Simulation summary

IrSi (Pnma), Cu migration by the vacancy mechanism, on Ir's site, paired with a vacancy of Ir, axes b < a < c | r2SCAN meta-GGA | q_Bader(Cu) at the transition state: 0.08 e | Cu magnetic moment at the saddle point: 0 μ_B | relaxation volume at the saddle point: -2.2 Å^3 | closest Cu-Si contact in the saddle-point configuration: 2.40 Å | closest Cu-Ir contact in the saddle-point configuration: 2.69 Å
m-hafnium(IV) oxide, nearest-neighbor In_{Hf}–Cu_{i} pair, charge 0, atom: Cu with 5 O at 1.98 to 2.32 Å, 1 In at 2.46 Å and 2 Hf at 2.66 to 2.80 Å, part of the defect | r2SCAN meta-GGA | ground-state Bader charge of Cu: 0.66 e